Relaxed structures from a DFT study of these cases:
- C on O's site with added H near the interface of amorphous HfO2 on amorphous In3GaZn2O8
- C on O's site near the interface of amorphous HfO2 on amorphous In3GaZn2O8

They can include metastable forms and reference structures, such as a clean host or a free molecule. Learned potentials proposed many of the starting structures, and made any amorphous part.

A periodic cell (CGa10HHf40In30O159Zn20, charge +1), relaxed in r2SCAN:
261
Lattice="11 0 0 0 11 0 0 0 26.6804" pbc="T T T"
O 4.358 5.729 0.321
In 1.727 9.252 0.27
O 5.075 10.996 0.508
Ga 0.836 4.082 0.733
O 3.477 8.255 0.722
In 9.622 1.83 0.945
O 10.51 5.395 0.907
Zn 5.077 1.87 1.044
O 0.404 7.786 1.128
O 6.995 5.292 1.427
Zn 6.912 7.389 1.411
O 7.423 9.649 1.475
O 8.857 7.342 1.597
In 9.625 9.392 1.795
O 0.571 2.615 1.906
O 0.71 10.206 1.92
In 1.871 0.953 1.988
O 1.938 5.042 1.985
In 4.866 9.499 1.959
In 3.655 6.494 2.093
Zn 7.22 0.399 2.286
In 8.88 5.26 2.32
O 3.56 2.172 2.362
Zn 5.913 4.107 2.45
Ga 0.735 6.454 2.402
O 9.231 0.406 2.487
O 6.38 2.249 2.534
O 5.386 7.598 2.748
O 9.118 3.194 2.753
O 3.138 10.412 2.935
Zn 3.012 3.785 3.287
O 2.124 7.327 3.299
O 4.584 5.011 3.466
O 5.804 10.683 3.559
Zn 4.302 0.896 3.742
O 10.522 5.89 3.664
In 1.57 9.24 3.735
O 10.287 9.088 3.899
Zn 7.741 2.411 3.956
In 10.964 3.412 3.954
O 0.666 1.301 4.244
O 7.907 5.634 4.218
In 9.954 0.124 4.525
In 5.769 6.592 4.625
In 9.248 7.375 4.649
O 1.841 3.879 4.807
O 7.29 8.095 4.889
O 8.013 0.679 4.966
O 3.475 1.386 5.366
In 6.662 9.938 5.365
O 9.781 3.661 5.643
O 7.054 3.098 5.657
O 3.858 6.886 5.725
Ga 8.083 4.659 5.829
O 1.86 9.188 5.807
In 1.529 1.342 6.187
In 2.597 5.251 6.182
O 6.317 5.511 6.301
O 4.733 9.695 6.319
O 10.694 0.099 6.537
O 9.883 7.972 6.535
Ga 3.379 8.428 6.583
Ga 4.223 0.426 6.734
Zn 5.487 3.604 6.803
In 7.621 1.451 6.958
Zn 0.295 9.221 6.956
O 5.534 1.555 7.33
O 7.46 10.379 7.269
O 3.798 4.189 7.45
O 8.796 5.337 7.45
O 0.995 5.555 7.428
In 10.547 4.007 7.648
O 2.73 0.387 7.789
O 0.848 2.344 7.917
Ga 9.132 7.093 7.918
O 9.039 2.319 8.135
Zn 6.403 6.115 8.074
O 2.94 8.074 8.401
In 10.323 0.62 8.591
O 6.353 4.131 8.696
O 7.55 7.605 8.76
O 0.541 9.759 8.858
Zn 1.404 6.689 8.952
In 7.091 9.773 9.206
Zn 5.2 1.206 9.263
O 10.401 7.044 9.252
Zn 2.068 2.059 9.397
In 2.646 9.96 9.389
In 4.355 4.453 9.48
O 4.853 10.293 9.632
O 7.043 0.973 9.733
O 5.315 6.424 9.696
In 8.027 3.533 9.763
O 10.075 4.294 9.826
O 9.142 10.09 9.804
O 3.98 2.474 9.874
O 2.686 5.638 10.175
Ga 10.562 8.809 10.27
O 10.678 1.288 10.509
In 3.74 7.374 10.633
O 2.376 0.516 10.697
Ga 9.867 5.973 10.793
O 1.239 7.87 10.772
C 7.546 1.742 10.857
In 6.981 7.074 10.938
O 1.704 3.026 11.201
O 6.59 9.079 11.184
O 8.058 5.304 11.256
O 9.18 7.692 11.315
In 9.034 0.379 11.608
H 6.747 1.974 11.556
In 10.677 3.101 11.595
Ga 5.061 10.071 11.613
O 3.427 9.102 11.657
In 3.551 1.95 11.938
Zn 0.938 0.398 11.964
O 4.068 4.047 12.101
In 2.099 4.86 12.089
O 10.809 9.759 12.079
O 10.897 5.239 12.178
O 5.26 0.798 12.36
O 5.264 6.76 12.41
In 1.396 8.345 12.797
O 10.564 1.529 13.099
Ga 5.01 5.109 13.211
Zn 8.024 5.141 13.22
In 9.132 8.602 13.185
O 8.135 10.413 13.286
O 2.424 0.884 13.466
O 2.234 6.449 13.471
O 5.219 9.724 13.671
O 6.481 4.173 13.766
O 1.207 3.826 13.919
O 7.701 7.19 13.89
O 10.73 7.52 13.931
Zn 5.862 7.899 13.943
Hf 6.323 0.34 14.253
Zn 3.386 10.33 14.317
O 9.372 4.552 14.415
Hf 0.159 5.599 14.421
Hf 1.117 1.986 14.715
O 2.264 8.745 14.703
Zn 9.719 0.621 14.795
O 4.337 5.298 14.95
O 5.224 1.945 15.075
O 0.429 10.878 15.328
Hf 3.136 6.951 15.397
O 7.982 0.57 15.456
O 10.421 2.353 15.727
Zn 8.347 6.739 15.668
O 4.927 7.918 15.666
Hf 5.834 3.92 15.75
O 1.572 5.783 15.989
O 5.736 10.719 16.127
O 2.426 2.392 16.179
O 3.059 10.775 16.237
O 10.071 5.989 16.259
O 7.492 2.892 16.434
Hf 9.303 3.885 16.435
O 6.926 5.503 16.387
Hf 1.358 9.729 16.665
Hf 4.312 1.236 16.812
O 7.67 8.036 16.965
Hf 5.797 8.937 17.189
O 4.631 3.44 17.307
O 2.496 7.854 17.297
Hf 7.786 1.012 17.381
O 10.795 8.322 17.384
O 0.13 4.115 17.611
Hf 0.654 6.455 17.721
O 9.47 10.738 17.662
Hf 2.02 3.354 17.886
O 8.647 4.7 18.2
O 5.911 1.292 18.276
O 9.243 2.126 18.282
Hf 9.033 8.859 18.336
Hf 7.069 6.023 18.361
O 5.318 7.4 18.432
O 4.471 9.91 18.509
O 7.205 10.056 18.507
O 1.287 10.694 18.45
O 3.35 1.901 18.642
O 2.189 5.179 18.764
O 0.905 2.163 19.122
Hf 10.494 0.596 19.233
O 5.98 4.814 19.344
Hf 5.217 3.005 19.427
Hf 3.6 8.164 19.377
Hf 10.056 3.711 19.454
O 10.679 5.886 19.521
O 8.342 7.226 19.466
O 1.478 7.722 19.731
O 10.014 9.516 19.992
Hf 5.89 10.706 20.031
Hf 2.499 0.689 20.07
O 6.822 2.428 20.464
O 4.509 1.055 20.702
O 9.826 1.963 20.718
O 8.694 4.535 20.725
Hf 1.529 5.787 20.671
O 3.623 6.6 20.672
O 2.711 9.717 20.722
O 5.078 9.048 20.9
O 0.641 0.198 20.999
O 4.291 3.699 21.132
O 0.478 4.01 21.06
Hf 9.287 6.377 21.146
Hf 0.7 9.089 21.194
O 7.32 10.671 21.381
O 2.3 1.938 21.704
O 0.1 6.998 21.888
Hf 7.479 3.47 21.965
Hf 0.321 2.151 22.089
O 8.014 7.638 22.081
Hf 4.408 5.5 22.218
O 6.421 5.201 22.378
Hf 4.145 2.154 22.644
O 2.265 5.645 22.555
Hf 3.904 9.136 22.589
Hf 8.201 9.549 22.668
O 1.961 8.573 22.82
O 10.217 9.416 22.793
O 4.192 0.036 23.103
O 8.876 5.405 23.084
O 6.187 2.357 23.232
O 8.887 2.631 23.266
O 4.811 7.373 23.271
O 4.037 4.055 23.617
O 0.605 0.676 23.727
O 0.439 3.254 23.817
Hf 7.265 6.598 23.799
Hf 1.353 6.879 23.839
O 7.277 8.66 24.267
O 8.615 10.938 24.257
Hf 9.727 4.211 24.532
O 3.214 1.839 24.553
Hf 7.516 1.72 24.677
Hf 10.506 10.254 24.694
O 3.749 9.198 24.849
O 6.13 0.198 24.917
O 10.933 5.913 24.909
O 5.761 5.793 24.987
O 2.805 6.308 25.061
O 0.585 8.508 25.243
Hf 4.125 0.119 25.252
Hf 1.176 1.895 25.272
O 8.054 3.518 25.491
O 8.398 6.278 25.502
Hf 3.868 4.307 25.588
Hf 4.493 7.381 25.585
Hf 7.279 9.901 26.08
O 10.846 0.566 26.209
O 10.601 3.125 26.193
O 9.289 9.155 26.221
O 5.316 3.135 26.318
O 2.176 3.509 26.28
Zn 6.768 4.698 26.295
Hf 10.031 7.117 26.352
O 2.388 0.307 26.506
O 7.92 0.971 26.645
O 6.044 8.29 26.558

A periodic cell (CGa10HHf40In30O159Zn20, net moment 1 μB), relaxed in r2SCAN:
261
Lattice="11 0 0 0 11 0 0 0 26.6804" pbc="T T T"
O 4.365 5.754 0.322
In 1.735 9.261 0.256
O 5.084 0.009 0.502
Ga 0.844 4.082 0.735
O 3.489 8.281 0.727
In 9.639 1.83 0.941
O 10.513 5.393 0.89
Zn 5.09 1.869 1.095
O 0.427 7.781 1.124
O 7.016 5.306 1.423
Zn 6.923 7.396 1.405
O 7.42 9.678 1.482
O 8.869 7.351 1.581
In 9.636 9.393 1.787
O 0.611 2.608 1.906
O 1.963 5.074 1.94
O 0.732 10.212 1.902
In 1.911 0.956 2.01
In 4.877 9.539 1.976
In 3.666 6.53 2.095
In 8.904 5.26 2.321
Zn 7.245 0.406 2.356
Ga 0.75 6.455 2.407
O 9.266 0.405 2.463
O 3.612 2.144 2.465
O 6.47 2.29 2.468
Zn 5.926 4.131 2.461
O 5.401 7.63 2.729
O 9.184 3.202 2.754
O 3.154 10.423 2.984
Zn 3.038 3.815 3.243
O 2.127 7.328 3.331
O 4.603 5.052 3.465
O 5.786 10.719 3.584
O 10.525 5.907 3.656
In 1.557 9.249 3.717
Zn 4.242 0.866 3.934
Zn 7.766 2.489 3.926
O 10.3 9.094 3.894
In 0.015 3.365 3.994
O 7.916 5.63 4.222
O 0.77 1.264 4.286
In 9.989 0.144 4.496
In 5.783 6.638 4.616
In 9.249 7.387 4.624
O 1.865 3.996 4.728
O 7.307 8.137 4.839
O 8.03 0.724 4.876
In 6.651 9.96 5.362
O 7.007 3.147 5.629
O 3.639 1.32 5.662
O 9.767 3.628 5.661
O 3.873 7.032 5.683
Ga 8.073 4.683 5.847
O 1.876 9.434 5.798
In 2.611 5.369 6.083
In 1.639 0.983 6.255
O 6.358 5.613 6.319
O 10.646 0.033 6.525
O 9.914 7.844 6.543
O 4.84 9.743 6.544
Ga 3.379 8.567 6.576
In 7.68 1.483 6.83
Zn 5.457 3.634 6.821
Zn 0.268 9.153 6.945
Ga 4.404 0.471 7.163
O 7.573 10.411 7.209
O 3.776 4.312 7.398
O 1.004 5.544 7.367
O 8.814 5.196 7.549
O 5.714 1.679 7.608
In 10.695 3.922 7.601
O 0.877 2.191 7.903
Ga 9.171 6.981 7.941
O 2.798 0.254 8.015
Zn 6.137 6.247 8.075
O 8.97 2.282 8.196
O 2.789 8.099 8.274
In 10.302 0.602 8.562
O 6.203 4.255 8.655
O 7.557 7.51 8.724
O 0.419 9.732 8.848
Zn 1.467 6.692 8.874
In 7.102 9.594 9.057
O 10.468 7.029 9.274
Zn 2.108 1.923 9.417
In 8.081 3.911 9.36
In 4.206 4.518 9.46
In 2.489 9.766 9.571
Zn 5.724 1.666 9.653
O 5.446 10.754 9.654
O 10.145 4.284 9.788
O 5.184 6.492 9.786
O 9.014 10.138 9.775
O 3.984 2.509 9.889
O 2.552 5.663 10.233
Ga 10.492 8.815 10.28
O 10.646 1.188 10.496
O 7.145 2.588 10.686
O 2.39 0.459 10.774
Ga 9.885 5.963 10.804
O 1.307 8.133 10.815
In 6.936 6.997 11.003
O 8.079 5.288 11.127
In 3.672 7.194 11.142
O 6.683 9.008 11.151
O 1.567 2.936 11.268
O 9.208 7.689 11.302
O 3.693 9.2 11.32
Ga 5.265 10.167 11.503
In 8.963 0.321 11.558
In 10.448 3.001 11.569
C 8.03 2.277 11.748
In 3.571 1.937 11.941
Zn 0.908 0.439 11.973
In 1.982 4.763 12.132
O 10.673 9.792 12.106
O 3.992 4.061 12.155
O 10.864 5.288 12.228
O 5.398 0.888 12.314
O 5.313 6.734 12.509
H 7.439 2.142 12.681
Zn 8.132 4.133 12.867
In 1.226 8.372 12.873
O 10.677 1.467 13.18
O 2.523 6.614 13.187
In 9.034 8.628 13.167
O 7.985 10.43 13.208
Ga 4.99 5.076 13.264
O 2.502 0.947 13.526
O 5.153 9.793 13.642
O 6.454 4.161 13.81
O 1.178 3.913 14.003
O 7.628 7.399 13.973
O 10.652 7.514 13.955
Zn 5.838 8.007 13.97
Hf 6.328 0.355 14.228
Zn 3.366 10.366 14.326
O 9.201 4.543 14.441
Hf 10.953 5.569 14.417
Hf 1.126 2.025 14.703
O 2.226 8.77 14.677
Zn 9.772 0.634 14.818
O 4.288 5.283 14.991
O 5.192 1.929 15.102
Hf 3.126 6.975 15.34
O 8.026 0.545 15.425
O 0.47 10.892 15.384
Zn 8.228 6.645 15.591
O 10.424 2.379 15.728
O 4.881 7.955 15.676
Hf 5.796 3.895 15.773
O 1.472 5.912 15.847
O 2.432 2.362 16.21
O 5.807 10.728 16.162
O 9.975 5.943 16.276
O 3.096 10.721 16.274
O 7.452 2.848 16.439
O 6.868 5.468 16.434
Hf 9.252 3.846 16.467
Hf 1.369 9.716 16.696
Hf 4.319 1.201 16.84
O 7.647 7.972 17.007
Hf 5.802 8.924 17.199
O 4.612 3.422 17.348
O 2.496 7.832 17.28
Hf 7.772 0.954 17.355
O 10.795 8.293 17.382
O 0.141 4.119 17.6
Hf 0.641 6.423 17.677
O 9.468 10.706 17.659
Hf 2.029 3.322 17.903
O 8.623 4.664 18.23
O 5.917 1.274 18.306
O 9.237 2.103 18.257
Hf 9.031 8.82 18.328
Hf 7.057 6.019 18.381
O 5.31 7.39 18.444
O 4.479 9.901 18.52
O 7.212 10.033 18.519
O 1.287 10.672 18.478
O 3.349 1.872 18.668
O 2.187 5.187 18.721
O 0.894 2.144 19.12
Hf 10.483 0.574 19.233
Hf 5.221 2.995 19.444
Hf 10.059 3.693 19.448
O 5.967 4.813 19.377
Hf 3.601 8.154 19.378
O 10.681 5.878 19.512
O 8.346 7.207 19.485
O 1.488 7.721 19.735
O 10.01 9.496 19.99
Hf 5.893 10.699 20.037
Hf 2.496 0.676 20.095
O 6.828 2.434 20.483
O 4.515 1.048 20.72
O 9.825 1.95 20.707
O 8.718 4.515 20.739
Hf 1.534 5.782 20.65
O 3.625 6.582 20.662
O 2.717 9.711 20.734
O 5.081 9.039 20.909
O 0.632 0.188 21.007
O 0.492 3.997 21.044
O 4.277 3.691 21.14
Hf 9.298 6.362 21.147
Hf 0.701 9.078 21.192
O 7.328 10.667 21.381
O 2.296 1.927 21.717
O 0.11 6.987 21.88
Hf 7.486 3.478 21.979
Hf 0.313 2.145 22.092
O 8.026 7.624 22.084
Hf 4.409 5.497 22.22
O 6.422 5.204 22.382
O 2.267 5.637 22.542
Hf 3.908 9.136 22.596
Hf 4.15 2.152 22.651
Hf 8.212 9.537 22.66
O 1.966 8.569 22.821
O 10.229 9.399 22.789
O 4.202 0.035 23.107
O 8.878 5.393 23.085
O 6.193 2.358 23.237
O 8.91 2.623 23.257
O 4.808 7.371 23.273
O 4.047 4.057 23.626
O 0.611 0.675 23.722
O 0.447 3.253 23.814
Hf 7.274 6.598 23.807
Hf 1.363 6.871 23.833
O 8.632 10.932 24.233
O 7.287 8.661 24.26
O 3.219 1.835 24.549
Hf 9.737 4.211 24.535
Hf 7.539 1.708 24.666
Hf 10.514 10.249 24.688
O 6.144 0.196 24.91
O 10.944 5.909 24.902
O 3.752 9.204 24.855
O 5.771 5.796 24.993
O 2.816 6.312 25.055
O 0.591 8.502 25.238
Hf 4.138 0.125 25.259
Hf 1.188 1.89 25.273
O 8.049 3.521 25.469
O 8.416 6.282 25.494
Hf 3.873 4.322 25.598
Hf 4.505 7.39 25.592
Hf 7.29 9.912 26.085
O 10.862 0.558 26.197
O 10.608 3.12 26.191
O 9.296 9.159 26.215
O 2.181 3.512 26.272
Zn 6.765 4.681 26.306
O 5.294 3.147 26.356
Hf 10.046 7.118 26.351
O 2.405 0.324 26.51
O 6.064 8.295 26.544
O 7.955 0.969 26.609

A periodic cell (CGa10HHf40In30O159Zn20, charge -1), relaxed in r2SCAN:
261
Lattice="11 0 0 0 11 0 0 0 26.6804" pbc="T T T"
O 4.347 5.725 0.321
In 1.724 9.245 0.262
O 5.068 10.996 0.504
Ga 0.836 4.074 0.738
O 3.47 8.246 0.715
In 9.623 1.827 0.945
O 10.506 5.388 0.911
Zn 5.062 1.866 1.052
O 0.393 7.783 1.128
O 6.995 5.282 1.419
Zn 6.897 7.372 1.407
O 7.412 9.644 1.467
O 8.844 7.327 1.577
In 9.6 9.378 1.787
O 0.561 2.609 1.906
In 4.865 9.488 1.945
O 0.685 10.214 1.892
In 1.861 0.956 1.982
O 1.933 5.039 1.98
In 3.647 6.488 2.098
Zn 7.21 0.404 2.268
In 8.87 5.258 2.331
O 3.554 2.168 2.37
Zn 5.905 4.104 2.439
Ga 0.718 6.44 2.399
O 9.218 0.401 2.474
O 6.396 2.255 2.507
O 5.379 7.588 2.743
O 9.12 3.193 2.76
O 3.122 10.403 2.895
Zn 3.006 3.781 3.301
O 2.103 7.331 3.273
O 4.582 5 3.454
O 5.787 10.688 3.534
O 10.501 5.89 3.669
In 1.528 9.243 3.679
Zn 4.264 0.865 3.754
O 10.245 9.073 3.872
Zn 7.728 2.426 3.958
In 10.947 3.397 3.998
O 0.655 1.292 4.239
O 7.877 5.616 4.226
In 9.933 0.116 4.505
In 5.753 6.574 4.652
In 9.228 7.36 4.679
O 1.824 3.914 4.792
O 7.988 0.68 4.945
O 7.271 8.093 4.855
In 6.642 9.933 5.344
O 3.434 1.374 5.366
O 6.999 3.106 5.647
O 3.815 6.883 5.627
O 9.731 3.599 5.674
O 1.824 9.248 5.72
Ga 8.047 4.658 5.854
In 1.494 1.279 6.214
In 2.569 5.263 6.209
O 4.701 9.686 6.233
O 6.295 5.522 6.361
O 10.65 0.067 6.496
O 9.858 7.983 6.542
Ga 3.329 8.431 6.484
Ga 4.176 0.39 6.726
In 7.576 1.457 6.926
Zn 5.465 3.614 6.858
Zn 0.309 9.185 6.939
O 5.486 1.538 7.323
O 7.383 10.389 7.263
O 8.802 5.374 7.401
O 0.96 5.559 7.422
O 3.786 4.229 7.479
In 10.506 4.01 7.709
O 2.693 0.305 7.791
O 0.801 2.312 7.909
Ga 9.136 7.099 7.952
O 8.923 2.253 8.216
Zn 6.403 6.064 8.19
O 2.822 8.065 8.215
In 10.265 0.574 8.537
O 7.527 7.592 8.747
O 6.323 4.071 8.755
O 0.451 9.744 8.815
Zn 1.434 6.712 8.946
Zn 5.047 1.133 9.2
In 6.976 9.683 9.172
O 10.419 7.072 9.278
In 2.561 9.813 9.428
Zn 1.932 1.996 9.487
In 4.304 4.465 9.533
O 4.763 10.223 9.612
O 10.079 4.324 9.769
O 5.268 6.422 9.808
O 9.032 10.084 9.768
O 6.896 0.885 9.927
O 3.899 2.466 9.86
In 7.914 3.406 9.925
O 2.637 5.646 10.212
Ga 10.508 8.811 10.261
O 10.72 1.161 10.43
O 2.417 0.435 10.738
O 1.432 8.059 10.654
H 6.488 1.034 10.823
Ga 9.798 5.928 10.801
In 3.732 7.271 10.979
In 6.986 7.056 11.087
O 8.021 5.324 11.187
O 6.519 9.048 11.166
O 1.612 2.97 11.267
O 9.182 7.712 11.32
In 8.79 0.505 11.372
In 10.533 3.005 11.596
Ga 5.043 10.088 11.617
C 8.417 2.538 11.822
Zn 0.888 0.349 11.867
In 3.588 1.956 11.935
O 3.481 9.107 11.86
O 10.839 9.682 12.043
O 4.048 4.088 12.103
In 2.009 4.826 12.101
O 5.436 0.867 12.174
O 10.919 5.386 12.204
O 5.278 6.808 12.526
In 1.415 8.378 12.785
Zn 8.082 3.974 13.022
O 8.063 10.508 13.082
O 10.92 1.375 13.192
In 9.167 8.72 13.154
Ga 4.951 5.151 13.271
O 2.476 6.565 13.306
O 2.688 1.023 13.592
O 5.259 9.895 13.719
O 6.419 4.291 13.868
O 1.222 3.951 13.972
O 7.694 7.565 13.992
O 10.765 7.591 13.957
Zn 5.873 8.061 13.974
Hf 6.46 0.441 14.176
Hf 0.02 5.646 14.387
Zn 3.425 10.372 14.352
O 9.206 4.7 14.474
Zn 9.853 0.71 14.709
Hf 1.219 2.064 14.672
O 2.26 8.797 14.737
O 4.288 5.299 15.025
O 5.268 1.963 15.081
O 8.14 0.509 15.383
Hf 3.148 6.988 15.364
Zn 8.273 6.645 15.529
O 0.537 10.974 15.461
O 10.465 2.462 15.653
O 4.917 7.992 15.68
Hf 5.834 3.931 15.778
O 1.512 5.916 15.893
O 2.501 2.381 16.229
O 5.946 10.802 16.188
O 10.033 5.997 16.312
O 3.19 10.726 16.317
O 7.514 2.853 16.398
Hf 9.303 3.894 16.439
O 6.922 5.492 16.437
Hf 1.424 9.742 16.672
Hf 4.388 1.238 16.823
O 7.678 7.978 17.015
Hf 5.848 8.958 17.188
Hf 7.812 0.944 17.307
O 2.569 7.826 17.347
O 4.658 3.443 17.365
O 10.856 8.321 17.391
O 0.166 4.115 17.618
Hf 0.658 6.435 17.682
O 9.504 10.701 17.651
Hf 2.058 3.322 17.911
O 8.646 4.657 18.236
O 5.968 1.3 18.313
O 9.274 2.086 18.257
Hf 9.071 8.822 18.309
Hf 7.09 6.037 18.375
O 5.353 7.408 18.441
O 4.53 9.902 18.548
O 7.259 10.044 18.535
O 1.335 10.669 18.497
O 3.392 1.883 18.676
O 2.213 5.179 18.748
O 0.928 2.136 19.13
Hf 10.515 0.566 19.223
Hf 3.612 8.147 19.324
Hf 5.254 3.009 19.436
Hf 10.07 3.679 19.437
O 6.004 4.83 19.388
O 10.697 5.87 19.527
O 8.382 7.213 19.489
O 1.486 7.715 19.752
O 10.036 9.498 19.991
Hf 5.944 10.716 20.04
Hf 2.533 0.663 20.074
O 6.846 2.439 20.504
Hf 1.544 5.777 20.644
O 4.546 1.048 20.731
O 9.85 1.935 20.711
O 3.644 6.607 20.661
O 2.755 9.691 20.729
O 8.744 4.504 20.755
O 0.671 0.181 21.011
O 5.153 9.072 20.952
O 4.291 3.694 21.134
O 0.51 3.988 21.051
Hf 9.312 6.356 21.14
Hf 0.724 9.078 21.183
O 7.383 10.701 21.392
O 2.322 1.921 21.71
O 0.11 6.98 21.903
Hf 7.498 3.483 21.988
Hf 0.345 2.138 22.069
O 8.036 7.619 22.09
Hf 4.412 5.496 22.197
O 6.423 5.205 22.384
O 2.279 5.641 22.54
Hf 4.16 2.15 22.64
Hf 3.929 9.132 22.572
Hf 8.218 9.533 22.658
O 1.975 8.564 22.821
O 10.23 9.404 22.797
O 4.192 0.032 23.113
O 8.866 5.38 23.099
O 6.198 2.362 23.255
O 8.901 2.612 23.277
O 4.816 7.36 23.282
O 4.046 4.056 23.614
O 0.62 0.664 23.728
O 0.448 3.242 23.811
Hf 7.263 6.593 23.798
Hf 1.355 6.871 23.817
O 7.275 8.656 24.262
O 8.621 10.921 24.258
Hf 9.739 4.195 24.529
O 3.223 1.843 24.558
Hf 7.529 1.707 24.676
Hf 10.514 10.247 24.687
O 6.135 0.189 24.916
O 10.935 5.905 24.904
O 3.753 9.193 24.855
O 5.764 5.784 24.996
O 2.803 6.296 25.053
Hf 4.126 0.114 25.249
O 0.587 8.499 25.24
Hf 1.182 1.889 25.268
O 8.065 3.505 25.497
O 8.395 6.282 25.503
Hf 3.868 4.302 25.582
Hf 4.486 7.37 25.578
Hf 7.28 9.888 26.068
O 10.841 0.568 26.201
O 10.607 3.122 26.192
O 9.29 9.147 26.217
O 5.311 3.135 26.328
O 2.177 3.504 26.282
Zn 6.771 4.683 26.29
Hf 10.03 7.108 26.347
O 2.382 0.302 26.498
O 7.924 0.96 26.643
O 6.038 8.284 26.553
